compound & space group & system & expt. & functional & remark & result \\
\hline
ZnHgCdTe$_3$ & Imm2, No. 44 & - & - & Stillinger-Weber (force field) & - & lowest optical phonon at the zone centre (negative if imaginary) 48.45 cm⁻¹ \\
Th$_2$N$_2$Se & I4/mmm, No. 139 & V$_{Se}^{×}$, supercell of 25 atoms & - & r²SCAN & - & calculated widest gap near the Fermi level 1.454 eV; calculated gap between filled and empty levels 0.648 eV \\
Ta$_2$AsP & P$\bar{6}$m2, No. 187 & - & - & GGA-PBE & doubtful: it includes the strain energy of another functional's geometry & formation energy -0.7 eV per atom \\
YCl$_3$ & C2/m, No. 12 & freestanding sheet, 2-layer slab & - & PBE+D3(BJ) & - & cleavage energy 0.2 J/m² \\
WTiC2 & R-3m & (11-20) surface, 9.1 Å film & - & GGA-PBEsol & - & density of states within about 0.2 eV of the Fermi level 0.368 states/eV per atom \\
K2NiF4-type VSr$_2$O$_4$ & - & - & a = 3.834, c = 12.587 Å (K2NiF4 type, 200 K, neutron powder diffraction) & GGA-PBEsol & - & lattice constant a 3.783 Å; lattice constant c 12.60 Å; density 5.347 g/cm³; mean distance to the nearest neighbour 2.085 Å; shortest distance between two atoms 1.891 Å \\
Ag2ZnSiSO3 & Pc & - & - & GGA-PBEsol & doubtful: the cell and its end members may not have kept one structure & energy of mixing from Ag2ZnSiO4 and Ag2ZnSiS4 in the Pc structure -2.562 meV/atom \\
Cr$_3$B$_4$(100) & Immm, No. 71 & 4.4 Å thick & Cr3B4 (Immm): work function = 3.12 eV (extrapolated to 0 K from linear high-temperature dependence) & GGA-PBE & doubtful & work function 4.8 eV \\